Calculated properties

formula & symmetry & case & theory & remark & result \\
\hline
wurtzite zinc telluride & - & biaxially strained by +2.4% in the (0001) plane, cell otherwise fixed & DFT-LDA & - & energy relative to the unstrained cell 12.09 meV/atom; mean in-plane stress, positive in tension 2.889 GPa \\
rhombohedral LiRuAs2O6 & R3 & - & r²SCAN & not the ground state; doubtful & mean electron mass 1.74 m_e \\
monoclinic YIn2AlN4 & Pm & - & DFT-LDA & - & volume 14.1 Å³/atom \\
D03-ordered triiron aluminide & - & biaxial ε∥ = +2.4%, (111) plane & HSE & - & lowest optical phonon at the zone centre (negative if imaginary) 194.6 cm⁻¹ \\
orthorhombic AuNCO & Cmcm & lattice fixed to that of AgNCO & HSE06+D3(BJ) & without LO-TO splitting & top optical phonon 2234 cm-1 \\
trigonal RbCdInI6 & P312 & - & GGA-PBEsol & - & elastic Debye temperature 88.82 K \\
LaAu2ZnAl & I-4m2 & - & r²SCAN & - & theoretical band gap 0.00 eV \\
tetragonal HfPtAg2 & I4/mmm & - & HISS & - & theoretical band gap 0.00 eV \\
triclinic NiO2F2 & P-1 & +2.4% uniaxial deformation along [010] & r2SCAN+rVV10 & without LO-TO splitting & top optical phonon 1254 cm-1 \\
cubic NbMnRuIr & F-43m & biaxial ε∥ = -0.5%, (111) plane & r²SCAN & - & density of states within about 0.2 eV of the Fermi level 0.179 states/eV per atom; mean Fermi velocity 5.098 10⁵ m/s; spin polarisation near the Fermi level -3.69 %; largest spin moment on one atom 4.035 μB; energy relative to the unstrained cell 1.088 meV/atom; mean in-plane stress, positive in tension -2.312 GPa \\
rhombohedral MgCd6Se6Te & R3m & - & TASK & - & hole mass (harmonic mean over directions) 0.569 m_e \\
rhombohedral PbSnSSe & R3m & - & r²SCAN & - & energy of formation -0.54 eV/atom \\